{"formula": "α-cristobalite SiO2(101) surface with 4.9 single silanol groups per nm²", "case": "band of the umbrella of CH3 bonded to C (one mode per cell) at the reacting site after the step O-SiMe3* + ZnEt2 → O-ZnEt* + SiMe3Et (earlier: SiMe3(NMe2) binds at O-H and loses NMe2 as HNMe2), cell covering 1.6 square nanometres", "xc": "r²SCAN+rVV10", "remark": "such values missed their lab check in r2SCAN+rVV10; the product may have lower forms", "harmonic wavenumber [cm-1]": 1405}